First-principles data

| formula | system | theory | remark | Ga 1s binding energy shift in the initial-state approximation, relative to the Ga mean in the pristine film [eV] | initial-state Ga 1s core-level binding energy shift relative to the same atom in the defect-free structure [eV] |
|---|---|---|---|---|---|
| amorphous InGaZnO4 (cooled at 270 K/ps) | Ga atom (bonded to 4 O; 3.47 Å from the defect) at an O vacancy (charge +2; the missing O was bonded to 1 In, 1 Ga and 1 Zn; nearest metals Zn at 2.1 Å, In at 2.5 Å, Ga at 3.0 Å, Ga at 3.1 Å and Ga at 3.5 Å) | r2SCAN meta-GGA | not checked against measurements; a learned potential made the glass; without the cell's charged background, about 0.2 eV higher per unit of positive charge; with the core hole its sign may differ | -0.10 | -0.27 |